K2Zr(OH)6 (#148); r²SCAN; hydrogen electric field gradient (Vzz) 3.50 ×10²¹ V/m²; H-site field-gradient asymmetry parameter 0.01; abs(CQ) for H 0.242 MHz; H NQR frequency ν_NQR (highest line) 0.182 MHz
CuInS2 (R3m); r²SCAN; copper electric field gradient (Vzz) 2.83 ×10²¹ V/m²; Cu-site field-gradient asymmetry parameter 0.00; abs(CQ) for Cu 15.1 MHz; Cu NQR frequency ν_NQR (highest line) 7.53 MHz; indium electric field gradient (Vzz) -2.09 ×10²¹ V/m²; In-site field-gradient asymmetry parameter 0.00
Fe-Rh-Pd compound Fe4Rh4Pd5 (#87); r²SCAN; iron electric field gradient (Vzz) -2.32 ×10²¹ V/m²; Fe-site field-gradient asymmetry parameter 0.13; rhodium electric field gradient (Vzz) 2.31 ×10²¹ V/m²; Rh-site field-gradient asymmetry parameter 0.02
francium europium fluoride FrEuF3 (#221); r²SCAN; francium electric field gradient (Vzz) 0.00 ×10²¹ V/m²; europium electric field gradient (Vzz) 0.00 ×10²¹ V/m²; fluorine electric field gradient (Vzz) 0.19 ×10²¹ V/m²; F-site field-gradient asymmetry parameter 0.00